At the anisotropic Eliashberg theory in PBEsol level, W2MoTc (space group No. 225) shows a Tc (aniso. Eliashberg) of 9.5 K.